compound; symmetry; system; method; remark; result
gallium zinc oxide (amorphous, 2 Ga per 1 Zn); -; "O atom (neighbours Ga at 1.80 Å (which has 4 O), Ga at 1.94 Å (5 O), Ga at 1.97 Å (3 O); 2.9 Å from the defect) at an O vacancy with one H 3.0 Å away (charge 0; as H on metal; the missing O was bonded to 2 Ga and 2 Zn; the metals nearest to the vacant site are Ga at 1.9 Å, Zn at 2.1 Å, Ga at 2.1 Å, Zn at 3.2 Å and Ga at 3.2 Å)"; LAK on r2SCAN geometries; "a learned potential made the glass; this form is never the stable one in HSE06"; "integrated s spin density within the atom's PAW sphere 0.004 electrons; p spin population ρ_p inside the atom's PAW sphere 0.048 electrons"
beta-Ga2O3; C2/m, #12; substitutional strontium on the gallium site, charge 0, spin 1/2, on the Ga site with 6 O at a mean 2.00 Å, about C1 symmetry, nucleus: Sr with 7 O at 2.25 to 2.95 Å, part of the defect, 2.39 Å from the atom with the most spin; HSE06; "a lower, rearranged state exists; the isotropic part lacks core polarization"; "⁸⁷Sr principal hyperfine coupling constant of smallest magnitude -0.05 MHz; intermediate-magnitude principal value of the ⁸⁷Sr hyperfine tensor -0.16 MHz; largest-magnitude principal value of the ⁸⁷Sr hyperfine tensor -14.6 MHz"
Pb_Cu at the fcc Cu Σ9 (221)[1-10] symmetric tilt grain boundary; -; coverage of 1 Pb per 0.39 nm² of grain boundary, loaded in tension perpendicular to the boundary at 0 K without Poisson contraction, 80-site bicrystal supercell with a smallest lateral dimension of 5.1 Å and boundaries separated by 12 Å, strain referenced to the pristine bicrystal's length; r2SCAN; -; "Cu–Cu distance across the most strained bond at 0% strain 2.63 Å; largest void radius r_void to the nearest atomic center at ε = 0% 2.0 Å"
amorphous In-Ga-Zn-O (In:Ga:Zn = 4:1:1); -; "O atom (bonded to 3 In; 3.90 Å from the defect) at an O vacancy holding one H (charge -1; as H on metal; the missing O was bonded to 4 In; nearest metals In at 1.8 Å, In at 2.1 Å, In at 2.5 Å, In at 2.5 Å and Ga at 3.4 Å)"; LAK on r2SCAN geometries; "such values missed their lab check; a learned potential made the glass; it may ionize in a larger cell; metals trap two of the electrons, and in HSE06 such forms are almost never as stable as charge +1"; ¹⁷O C_Q 4.31 MHz
gas-phase reaction NiCl2 + HI → NiClI + HCl; -; -; transition-state theory with Eckart tunneling on ωB97M-V//ωB97X-D3(BJ); "this method missed its lab check on rates; overstated, as the saddle lies below the reactants"; "base-10 logarithm of the high-pressure-limit probability of reaction per collision at 100 °C -0.4; base-10 logarithm of the high-pressure-limit probability of reaction per collision at 200 °C -0.7; base-10 logarithm of the high-pressure-limit probability of reaction per collision at 300 °C -0.9; base-10 logarithm of the high-pressure-limit probability of reaction per collision at 400 °C -1.0"
step Ti(CH3CH(CH2)O)* → Ti* + CH3CH(CH2)O* on the Si/Ti-terminated Ti5Si3(0001) surface; -; -; rev-vdW-DF2; "this method missed its lab check; the barrier may be too low, as DFT didn't follow the whole path"; activation barrier relative to the adsorbed reactant 1.36 eV
Sb-doped diamond (Fd-3m) with [Sb] = 1.4×10²¹ cm⁻³ (0.781 at.% on C sites); -; periodic dopants in the neutral charge state, lattice vectors of the r2SCAN-relaxed undoped host, spin-orbit effects omitted; r2SCAN; not checked against measurements; height of the Fermi level above the conduction band bottom in the undoped crystal with the same free-electron density and a uniform neutralising background 0.272 eV
saddle point for the gas-phase GeH4 + SiH2I2 → GeH3I + SiH3I ligand-exchange reaction; -; S = 0 pathway; ωB97X-D3(BJ); -; "bond-breaking Ge···H distance 1.75 Å; Mayer bond index of the breaking Ge···H bond 0.36; bond-breaking Si···I distance 2.83 Å; Mayer bond index of the breaking Si···I bond 0.57; d(Ge–I) of the forming bond 3.00 Å; Mayer bond order of the forming Ge-I bond 0.44"
hexagonal BN; -; defect pair of substitutional beryllium on the boron site and substitutional beryllium on the boron site, at the measured lattice, charge -1, spin 1/2, about C2 symmetry, nucleus: B with 3 N at 1.41 to 1.47 Å, 3.86 Å from the atom with the most spin, mean of 2 alike; PBEsol on HSE06 geometries; -; "¹¹B isotropic HFCC 3.02 MHz; dipolar hyperfine coupling T of ¹¹B (A∥ = a_iso + 2T) 1.39 MHz; C_Q(¹¹B) 3.41 MHz; local spin population from Voronoi analysis 0.005 electrons"
quartz (SiO2); P3221, #154; defect pair of substitutional sulfur on the oxygen site and substitutional tin on the silicon site, charge -1, spin 1/2, about C1 symmetry, nucleus: S with 1 Si at 2.04 Å and 1 Sn at 2.49 Å, part of the defect, 2.49 Å from the atom with the most spin; DD-PBE0 on HSE06 geometries; -; "quadrupole coupling constant (QCC) eQV_zz/h for sulfur-33 20.4 MHz; local spin population from Voronoi analysis 0.282 electrons"
Se-for-anion substituted P42/nmc Hf0.5Zr0.5O2, 1.56% of the anion sites; -; zero stress, one Hf16Zr16O63Se special quasirandom structure (SQS); r2SCAN+rVV10; "not checked against measurements; the tetragonal cell is distorted, and is tetragonal only on average"; average ion-clamped dielectric constant ε_∞ 4.99
gas-phase reaction TiCl4 + PH3 → Ti(PH2)Cl3 + HCl; -; -; PBE0-D3(BJ)//ωB97X-D3(BJ); the same calculation in ωB97M-V missed its lab check on transition metals' reaction enthalpies; H(products) − H(reactants) at 298 K 111.1 kJ mol⁻¹
cleavage of the Si–O bond in the Hf silicate model cluster Si(OH)3-OHf(OH)3 by aqueous H3PO4; -; 3 added explicit waters, c(etchant) = 1 mol/L, along the associative path; ωB97M-V/SMD//B3LYP-D4; "this method missed its lab check; the change with temperature is unreliable; the metal has fewer neighbors than in many solids, so may react far more easily than its film; the metal may hold too few waters; forms with a further bridge, which can be much lower, were left out"; "activation free energy at 80 °C (largest rise from the reactants or any earlier minimum) 75.0 kJ mol⁻¹; lg(k/s⁻¹) per bond from Eyring theory at 80 °C and c(etchant) = 1 mol/L 1.8; activation free energy at 160 °C (largest rise from the reactants or any earlier minimum) 78.3 kJ mol⁻¹; lg(k/s⁻¹) per bond from Eyring theory at 160 °C and c(etchant) = 1 mol/L 3.5"
Ti(OiPr)4 adsorbed on bare Pd(111); -; intact molecule, surface coverage 0.61 nm^-2; r2SCAN+rVV10; -; "surface preparation energy (distortion to the adsorption geometry) 0.08 eV; distortion energy of the adsorbate, E_dist,ads 0.47 eV; interaction energy between the deformed adsorbate and the deformed surface -3.06 eV; dispersion component of the adsorption energy from the nonlocal correlation functional -1.33 eV"
bilayer of GaSe-type GaInS2 (S-Ga-In-S from the bottom) in AbbA AccA stacking; -; stacking listed bottom to top, anions in uppercase; r2SCAN+rVV10; not checked against measurements; "energy vs. the AbbA BaaB stacking 71.80 meV per unit cell; interlayer gap Δz between the interfacial atomic planes 3.771 Å; electrostatic potential of the top vacuum region relative to the bottom one -763.4 mV"
W2C; P-31m, #162; iridium at an interstitial site; r2SCAN; not checked against measurements; solution energy of Ir relative to bulk Ir 4.84 eV